Calculated properties

Pt3Ni4Sn [C2/m, No. 12] by HSE06 hybrid DFT (remark: doubtful: it includes the strain energy of another functional's geometry) → formation energy from the elements -0.14 eV atom⁻¹
MgZn3S3Te [P3m1, No. 156], +6.75% [0001]/[1-100] shear strain by r2SCAN meta-GGA → nearest-neighbor distance averaged over all atoms 2.381 Å, minimum first-shell coordination distance d_min of S 2.320 Å, longest S bond length in the first coordination shell 2.457 Å
Sc2SbTe [Pmmn, No. 59] by PET-OMAD-S (machine-learned potential) → GH 38.12 GPa, Young's modulus (Voigt–Reuss–Hill average) 96.52 GPa, Poisson's ratio (Voigt–Reuss–Hill average) 0.266, longitudinal sound velocity vl (polycrystalline) 4.608 km s⁻¹, polycrystalline transverse sound velocity 2.602 km s⁻¹, Debye temperature derived from elastic moduli 294.6 K
MgNb2O5 [Cmcm, No. 63] by DFT-LDA (remark: doubtful: it includes the strain energy of another functional's geometry) → formation energy from the elements -2.90 eV atom⁻¹